Calculated properties

| compound | space group | functional | result | experimental value |
|---|---|---|---|---|
| orthorhombic Sr5Sb2O2 | Ima2, No. 46 | r2SCAN+rVV10 | ρ_calc 4.50 g/cm3; E_compound − E_competing phases 68 meV/atom; cohesive energy per atom 4.36 eV per atom | - |
| trigonal ordered GaTe0.5S0.5 | P3m1, No. 156 | vdW-DF-cx | ρ_calc 4.02 g/cm3; E_compound − E_competing phases 212 meV/atom | - |
| tetragonal LaZn9Al2 | I41/amd, No. 141 | r2SCAN meta-GGA | ρ_calc 6.67 g/cm3; E_compound − E_competing phases 29 meV/atom; cohesive energy per atom 2.26 eV per atom; total DOS at the Fermi energy 0.21 per eV per atom | - |
| rhombohedral CaCoZr(PO4)3 | R3c, No. 161 | r2SCAN+U | ρ_calc 3.26 g/cm3; E_compound − E_competing phases 38 meV/atom | - |
| monoclinic Sr5Ga2 | C2/c, No. 15 | r2SCAN meta-GGA | ρ_calc 3.38 g/cm3; E_compound − E_competing phases 13 meV/atom; cohesive energy per atom 2.38 eV per atom; total DOS at the Fermi energy 0.53 per eV per atom | - |
| β-SnS | Cmcm | rev-vdW-DF2 | ρ_calc 5.18 g/cm3; E_compound − E_competing phases 11 meV/atom | SnS (Pnma): density = 5.08 g/cm³ (288 to 298 K) |
| tetragonal Ce2CO | I41/amd, No. 141 | r2SCAN meta-GGA | ρ_calc 7.58 g/cm3; E_compound − E_competing phases 0 meV/atom; cohesive energy per atom 6.36 eV per atom; total DOS at the Fermi energy 0.93 per eV per atom | - |
| tetragonal Ag2CdSiS4 | I-4, No. 82 | r2SCAN meta-GGA | ρ_calc 4.50 g/cm3; E_compound − E_competing phases -10 meV/atom; cohesive energy per atom 3.49 eV per atom | - |